DFT results

compound  symmetry  functional  compression modulus [GPa]
Sc2NiAl4Ge2  I4/mmm  PBEsol  103
tetragonal In3PdZr12  P4/mmm, no. 123  PET-OMat-S (machine-learned potential)  92
Mg2BrI3  Pm  rVV10  20
orthorhombic NiRu3Zr2Ge3  Amm2, no. 38  r2SCAN  191
orthorhombic PdSr2O4  Pbam, no. 55  MACE-MPA-0+D3(BJ) (machine-learned potential)  95
Mn2Co4Ga2C  I4/mmm  PET-OMat-S (machine-learned potential)  169
hexagonal Pt5Mo  P-62m, no. 189  PBEsol  297
Ag4Hg2Sn2SeS3Te4  Cm  PET-OMAD-S (machine-learned potential)  46
monoclinic InAlSe2  Cm, no. 8  r2SCAN+D3(BJ)  28
Li2SrCaMg2Si2N6  C2  PBEsol  105
monoclinic NbMoWC3  Pm, no. 6  SevenNet-l3i5 (machine-learned potential)  304
cubic perovskite rubidium calcium hydride  -  HSEsol  27
orthorhombic Y2Se2Te  Immm, no. 71  PBEsol  41
orthorhombic lithium zinc germanate  Pmn2_1, no. 31  PBEsol  91
monoclinic Zr4MoHfN6  Pm, no. 6  r2SCAN  271
tetragonal RuY2Ca  P4/mmm, no. 123  PET-MAD-S 1.6 (machine-learned potential)  41
FeRu2Co5Ni2  Cm  MACE-MPA-0 (machine-learned potential)  200
tetragonal Al3AgY4  P4/mmm, no. 123  PET-MAD-S 1.6 (machine-learned potential)  62
Zr2Zn3  Fdd2  PBEsol  116
monoclinic Sc6GeTe5  C2/m, no. 12  PET-OMat-S (machine-learned potential)  58
tetragonal AlCo2Si  P4/mmm, no. 123  PBEsol  211
trigonal SnInYBr6  P312, no. 149  PET-OMAD-S (machine-learned potential)  15
triclinic BeMgSi2AsP3  P1, no. 1  PBEsol  82
rhombohedral RhCaSb2  R3m, no. 160  PET-OMat-S (machine-learned potential)  64
monoclinic YLaNa2S4  P2/m, no. 10  PBEsol  45
FeGaAl  I4mm  SevenNet-l3i5 (machine-learned potential)  142
cubic SnAgPd2  Fm-3m, no. 225  PBEsol  156
tetragonal Bi2Ca2RbCs  P4mm, no. 99  PBEsol  17
tetragonal Ga4NAs2Sb  I-42m, no. 121  PET-OMat-S+D3(BJ) (machine-learned potential)  78
orthorhombic Os6Ti2TaMg3  Cmmm, no. 65  PBEsol  195
orthorhombic AlZr5HfAs2  Amm2, no. 38  PET-OMat-S (machine-learned potential)  115
tetragonal Ni4Nb3Ta  I4mm, no. 107  r2SCAN  210